Interstitial O in alpha-Al2O3 [R-3c] (charge +2, spin 1, about C1 symmetry, nucleus: O with 1 O at 1.33 Å and 3 Al at 1.88 to 2.18 Å, 1.33 Å from the atom with the most spin) was studied in DFT-HSE06 (remark: a lower, rearranged state exists; the ground state is unsure), where its isotropic ¹⁷O hyperfine coupling a equals -13.2 MHz, its axial ¹⁷O hyperfine coupling b (A∥ = a + 2b) equals -20.3 MHz, its quadrupole coupling eQVzz/h of ¹⁷O equals -15.2 MHz, its field-gradient asymmetry η equals 0.30, its net spin on the atom (in its Voronoi cell) equals 0.254 electrons and its net s spin on the atom (in its PAW sphere) equals 0.004 electrons. A C atom (in C4H8O; bonded to H, O and C, and to O of the surface) of reacted butanal (inserted into a surface Si-O bond) on amorphous SiO2 with a surface fluorine density of 4.1 nm⁻² (coverage 0.69 per nm²) was studied in HSE06 ΔSCF on r2SCAN+rVV10 geometries (remark: not checked against measurements; one small patch, and a learned potential made the glass; the surface is metastable, as it has a lower form; other products may be lower), where its core-level C 1s binding-energy shift (relative to C bonded to H, O and C in gaseous butanal) equals 0.55 eV. Within HSE06 on r2SCAN+rVV10 geometries, polar orthorhombic (Pca21) Hf0.5Zr0.5O2 ((111) film at -1% biaxial strain, one quasi-random Hf16Zr16O64 cell, lowest unconstrained path found for polarization reversal in 32 formula units) (remark: not checked against measurements) is found to have a switching barrier of 41.4 meV per formula unit. Within ωB97X-D3(BJ), gaseous GaF3(C2H4) (name: (ethylene)trifluorogallium) is found to have a Hirshfeld charge on the Ga atom of 0.65 e, a Hirshfeld charge on each F atom of -0.31 e and a Hirshfeld charge on the ethylene ligand of 0.27 e. Within r2SCAN-D4/SMD//B3LYP-D4, the reaction of the GeO2 model cluster Ge(OH)3-OGe(OH)3 with two molecules of HF in water that breaks the Ge–O bond (3 further explicit waters, etchant at 1 mol/L, its parts already together, associative path) (remark: this method missed its lab check; the change with temperature is unreliable) is found to have a log10 of the Eyring rate per bond in s⁻¹ (80 °C, 1 mol/L of preassociated etchant) of 7.9. Within RPBE//rev-vdW-DF2, BN* dissociation to B* and N* on the Al/Sc-terminated Al3Sc(111) surface (remark: not checked against measurements; the surface itself rearranges; an adsorbed atom has sunk below the surface) is found to have a reaction energy (each species adsorbed separately) of 0.48 eV. gaseous Zn(CH2Ph)Cl (name: (benzyl)chlorozinc) was studied in PBE0-D3(BJ)//ωB97X-D3(BJ) (remark: not checked against measurements), where its adiabatic ionization energy equals 8.08 eV, its adiabatic electron affinity equals 0.59 eV and its anion vertical detachment energy equals 1.61 eV. The N(O)–V(Zn) pair in B4 ZnO (charge +1, spin 1, about C1 symmetry, nucleus: O with 4 Zn at 1.93 to 2.00 Å, 3.18 Å from the atom with the most spin) was studied in r2SCAN on HSE06 geometries, where its quadrupole coupling eQVzz/h of ¹⁷O equals -0.59 MHz and its net spin on the atom (in its Voronoi cell) equals 0.018 electrons.